Computed values

Formula, Space group, Case, Functional, Result
hexagonal LaPtBi (lanthanum platinum bismuthide), "P63mc, No. 186", -, DFT-r2SCAN, lattice constant a 4.712 Å; lattice constant c 8.298 Å; density 11.30 g/cm³; mean distance to the nearest neighbour 2.905 Å; shortest distance between two atoms 2.782 Å
monoclinic NiIr2La2, "C2/m, No. 12", "substitutional Ag on the Ir site (AgIr), sublattice concentration 1/12", DFT-r2SCAN, lattice constant a 7.123 Å; lattice constant b 8.690 Å; lattice constant c 4.302 Å; mean distance from the doped site to its 10 nearest neighbours 2.981 Å; change in volume per atom 0.949 %
monoclinic Li2CuO2 (lithium cuprate), "C2/m, No. 12", "substitutional Mg on the Li site (MgLi), sublattice concentration 1/12", DFT-r2SCAN, lattice constant a 6.337 Å; lattice constant b 2.857 Å; lattice constant c 5.297 Å; mean distance from the doped site to its 4 nearest neighbours 1.963 Å; change in volume per atom 2.456 %
moganite (silica), "C2/c, No. 15", "substitutional Li on the Si site (LiSi) (site 2 of 2), sublattice concentration 1/18", DFT-r2SCAN, lattice constant a 13.68 Å; lattice constant b 4.957 Å; lattice constant c 8.838 Å; mean distance from the doped site to its 4 nearest neighbours 1.814 Å; change in volume per atom 1.930 %
Ra2CaSeO6, Fm-3m, -, DFT-r2SCAN, lattice constant a 8.339 Å
cubic Ga3Y, "Pm-3m, No. 221", "substitutional La on the Y site (LaY), sublattice concentration 1/8", DFT-r2SCAN, lattice constant a 4.273 Å; mean distance from the doped site to its 12 nearest neighbours 3.075 Å; change in volume per atom 1.892 %
monoclinic GaCu3Ta2, "P2/m, No. 10", -, DFT-r2SCAN, lattice constant a 3.710 Å; lattice constant b 3.852 Å; lattice constant c 6.312 Å; density 11.98 g/cm³; mean distance to the nearest neighbour 2.675 Å; mean distance from Ta to its 12 nearest neighbours 2.732 Å
Lu2C3N6, R-3c, "Ca substituting for Lu, 1 in 8", DFT-r2SCAN, lattice constant a 6.277 Å; lattice constant c 29.66 Å; mean distance from the doped site to its 6 nearest neighbours 2.429 Å; change in volume per atom 0.967 %